{"formula": "W(110), with half a layer of O in threefold hollows (2×1)", "case": "surface W atom (bonded to O and 10 W, and to S of the adsorbate; 1.1 Å below the adsorbate-free surface's top heavy atom) beside reacted EtSH (split into C2H5S (on W) and H (on W)), coverage 0.88 per nm²", "xc": "PBEsol ΔSCF on r2SCAN+rVV10 geometries", "remark": "its lab check passed, but had no case like this; other products may be lower", "core-level W 4f7/2 binding energy (from the Fermi level, calibrated to one measured line) [eV]": 31.55, "core-level W 4f7/2 binding-energy shift (relative to the substrate's own line) [eV]": 0.16}